{"compound": "MoAg intermetallic", "space_group": "Cmmm", "system": "[010]–[100] shear strain: +1.5%", "method": "AM05", "N(E) within ~0.2 eV of EF [states/eV per atom]": 0.676, "Fermi-surface average of vF [10⁵ m/s]": 5.631, "E(ε) − E(0) [meV per atom]": 1.530, "stress in shear [GPa]": 2.098}
{"compound": "TiReS₂Se₂", "space_group": "P6̄m2", "method": "r2SCAN", "N(E) within ~0.2 eV of EF [states/eV per atom]": 0.507, "spin polarisation near the Fermi level [%]": 81.56, "maximum site-projected spin moment [μ_B]": 0.656}